{"formula": "CN", "sg": "Pnnm", "xc": "DFT-PBEsol", "ΔE_f [eV per atom]": 0.2}
{"formula": "Sc12TiIn3", "sg": "P4/mmm", "case": "neutral antisite Ti on the Sc sublattice (Ti_Sc) (site 3 of 5), periodic cell with 32 atoms", "xc": "DFT-r2SCAN", "mean outward relaxation of the nearest neighbours around the defect [Å]": -0.063, "largest host-atom relaxation distance [Å]": 0.101}
{"formula": "Ta5Ti3C8", "sg": "C222", "case": "neutral Ti vacancy (site 2 of 2), 32-atom cell", "xc": "DFT-r2SCAN", "mean outward relaxation of the nearest neighbours around the defect [Å]": 0.061, "largest host-atom relaxation distance [Å]": 0.075}
{"formula": "Te2As2Se", "sg": "R-3m", "xc": "PBEsol+D3(BJ)", "elastic constant C13 [GPa]": 44.56, "elastic constant C33 [GPa]": 82.21, "elastic constant C44 [GPa]": 53.28, "polycrystalline Poisson's ratio ν (Hill average)": 0.244}
{"formula": "Si4CGe3(11-20) surface", "sg": "P3m1", "case": "t_film = 9.2 Å", "xc": "MACE-MPA-0 (machine-learned potential)", "surface formation energy [J m⁻²]": 0.5}
{"formula": "Be2Hf(11-20) surface", "sg": "P6/mmm", "case": "t_film = 3.8 Å", "xc": "DFT (LDA)", "work function Φ [eV]": 4.3}
{"formula": "Ag7Cu2(100) surface", "sg": "P-1", "case": "t_film = 19.2 Å", "xc": "HISS", "remark": "doubtful: a label or description may not fit the structure that was computed", "D(E) averaged from about 0.2 eV below to about 0.2 eV above E_F [states/eV per atom]": 0.211}
{"formula": "CaCoNi2Ga4(11-20) surface", "sg": "R-3m", "case": "t_film = 6.0 Å", "xc": "DFT-PBEsol", "surface formation energy [J m⁻²]": 1.4}
{"formula": "ordered TiMnCoGa0.5Al0.5", "sg": "P-4m2", "case": "neutral antisite Co on the Ti sublattice (Co_Ti) (site 2 of 2), 32-site supercell, all Δμ = 0 relative to the elemental phases", "xc": "DFT-PBEsol", "E_form [eV]": 1.3}
{"formula": "ordered Mg0.5Cd0.5S0.5Se0.5", "sg": "Cm", "xc": "r²SCAN-L", "remark": "doubtful: it includes the strain energy of another functional's geometry", "ΔE_f [eV per atom]": -1.1}
{"formula": "TaRuCoPt", "sg": "Pmmm", "case": "Ni substituting for Co, 1 in 8", "xc": "DFT-r2SCAN", "D(E) averaged from about 0.4 eV below to about 0.4 eV above E_F [states/eV per atom]": 0.644}
{"formula": "Li2H8AsPC2O6", "sg": "P2_1", "xc": "rVV10", "ΔE_mix vs. P21/c LiH4PCO3 and P21/c LiH4AsCO3 [meV atom⁻¹]": 0.816}